Simulation summary

| Formula | Case | Functional | Remark | Result |
|---|---|---|---|---|
| 4H-silicon carbide | Br_C, 4H structure, h site of the C sublattice, defect charge +3, 1 × 10^20 defects per cm³, scattering by free carriers omitted | r²SCAN + T-matrix and Boltzmann transport | this method missed its lab check on dopants that give free carriers; the defect's scattering is probably a little low | mode-averaged phonon-defect scattering rate at 2 THz with only the interatomic force constants (IFCs) perturbed 0.12 ns⁻¹; mode-averaged phonon-defect scattering rate at 3 THz with only the interatomic force constants (IFCs) perturbed 0.64 ns⁻¹; mode-averaged phonon-defect scattering rate at 4 THz with only the interatomic force constants (IFCs) perturbed 2.2 ns⁻¹; mode-averaged phonon-defect scattering rate at 6 THz with only the interatomic force constants (IFCs) perturbed 22 ns⁻¹; mode-averaged phonon-defect scattering rate at 8 THz with only the interatomic force constants (IFCs) perturbed 160 ns⁻¹; mode-averaged phonon-defect scattering rate at 12 THz with only the interatomic force constants (IFCs) perturbed 93 ns⁻¹ |
| SiN:H (Si-rich, amorphous, H content 13 at.%, model Si52N56H16) | reaction Si-Si + H2O → Si-OH + H-Si of one molecule with one Si-Si bond, at one 2.5 Å bond picked as typical, with the attacked Si bonded to 3 N and 1 Si, and the leaving Si to 3 N and 1 Si at angles of 81°, 109° and 133° to the bond, in the product | r²SCAN+rVV10 | the glass is a bond-switching model; the attacked bond doesn't fully break | Bader atomic charge Q of the attacked silicon centre 3.06 e; Bader charge q(Si) of the leaving atom 2.97 e; Bader charge of the molecule-derived O -1.49 e; AIM charge on the hydrogen atom being transferred -0.72 e |
| *CH3C(CH3)O → *CH3C(CH2)O + *H on the N/Ti-terminated TiN(100) facet | - | harmonic transition-state theory on r²SCAN+rVV10//rev-vdW-DF2 | the same calculation in rev-vdW-DF2 missed its lab check on barriers | base-10 logarithm of the forward reaction rate constant in s⁻¹ at 200 °C 2.7; base-10 logarithm of the forward reaction rate constant in s⁻¹ at 300 °C 4.6; base-10 logarithm of the forward reaction rate constant in s⁻¹ at 400 °C 6.0; base-10 logarithm of the per-site reverse rate constant in s⁻¹ at 300 °C and unit coverages 3.0; reactive sticking coefficient at 300 °C (log10) -2.6 |
| reaction in water in which peracetic acid oxidizes the Si–Si bond of Si(OH)2F–SiH3 (a molecular model of silicon) | stepwise oxidation mechanism, 3 additional explicit waters, etchant concentration 1 mol/L | LC-ωPBE-D3(BJ)/SMD//B3LYP-D4 | this method missed its lab check | activation free energy at 25 °C (largest rise from the reactants or any earlier minimum) 83.1 kJ/mol; base-10 logarithm of the per-bond Eyring rate in s⁻¹ at 25 °C and an etchant concentration of 1 mol L⁻¹ -1.8 |
| reaction RhOCl(g) → RhCl(g) + O(g) | - | CCSD(T)//ωB97X-D3(BJ) | not checked against measurements; some of this molecule's thresholds have a large triples correction | energy required to break the bond at T = 0 K 3.96 eV |
| OH-terminated β-Ga2O3(010) with 5.8 terminal OH/nm² plus 5.8 bridging OH/nm² | reaction O-H* + InEt3 → O-InEt2* + C2H6 (first ligand exchange), surface supercell of 1.37 nm² | r²SCAN+rVV10 | - | new In-O bond length in the product 2.32 Å |
| loss of one Br atom from adsorbed SiBrCl2 to the surface, forming SiCl2* and Br*, on Si-terminated TaSi2(10-12) | - | rev-vdW-DF2 | this method missed its lab check | activation energy (Ea) relative to the adsorbed reactant state 0.16 eV |
| polar orthorhombic (Pca21) Hf0.5Zr0.5O2 with La on 6.25% of the cation sites and compensating vacancies on 1.56% of the O sites | clamped to the polar phase's (111) plane at +2% biaxial strain, in its own lowest orientation, one quasi-random Hf15Zr15La2O63 cell | LDA | not checked against measurements | total energy relative to the ferroelectric orthorhombic (Pca2_1) film 0.0 meV per formula unit |
| an extra Y atom in amorphous Ta36Si14N50 | relaxed from the largest voids, mean over sites | RPBE on r²SCAN geometries | the same calculation in r2SCAN missed its lab check; a learned potential made the glass; the glass settled further at some sites; other atoms move most in some hops; single hops understate the barrier to diffusion | energy barrier of the most facile single hop 2.38 eV; formation energy of the saddle-point configuration of the lowest-barrier hop, with μ_Y = E(bulk Y) 0.65 eV |
| gas-phase ion-pair formation e⁻ + InMe(OMe) → InMe⁺ + OCH3⁻ + e⁻ | - | r²SCAN-D4//ωB97X-D3(BJ) | not checked against measurements | minimum energy thermochemically required for the reaction at 0 K 7.76 eV |
| gaseous RuCp2 | name: bis(cyclopentadienyl)ruthenium | ωB97M-V//ωB97X-D3(BJ) | not checked against measurements | IP_ad 7.14 eV |
| alpha-cristobalite SiO2 (101) surface, single silanol coverage 4.9 /nm² | reaction O-H* + HfCp(NMe2)3 → O-Hf(NMe2)3* + CpH (first ligand exchange), surface supercell of 1.63 nm² | HSE06-D3(BJ)//r²SCAN+rVV10 | not checked against measurements; includes a rearrangement after desorption; other bonds change too | desorption energy of the gas-phase product -0.58 eV |
| hcp Ru (21-31) twin boundary, Ti segregant | X_Ru substitutional at the GB, distance to GB plane 0.2 Å, one X atom per 0.93 nm² | r2SCAN | this method missed its lab check | ΔE_seg (bulk Ru substitutional reference, negative = exothermic segregation) -0.42 eV |
| CH2CHCHO adsorbed on Cu(111) | - | optB88-vdW//rev-vdW-DF2 | the same calculation in rev-vdW-DF2 missed its lab check | adsorption energy, with more negative values meaning stronger binding -0.80 eV; formation energy relative to CH4(g), H2O(g) and H2(g) 3.68 eV |
| aqueous [Pb(NH3)2(OH)(H2O)2]⁺ ion | square pyramidal, singlet | B3LYP-D4/C-PCM with 12 explicit outer waters | - | average Pb–NH3 bond length 2.549 Å; average Pb–O distance to the hydroxo ligands 2.279 Å; average Pb–Ow bond distance 2.848 Å; number of solute–outer water hydrogen bonds with the solute as donor 6; nHB accepted from outer-shell waters 3 |
| interstitial H in amorphous In-Ga-Zn-O with an In:Ga:Zn atomic ratio of 3:1:2 | charge +1, hydroxyl O bonded to Zn at 2.11 Å and In at 2.17 and 2.34 Å, next O at 2.15 Å from H | r2SCAN | a learned potential made the glass; this method's wavenumbers just missed their lab check | harmonic wavenumber of the O–H stretching mode 3484 cm-1; R_O-H 0.980 Å; net Bader charge of H 0.59 e |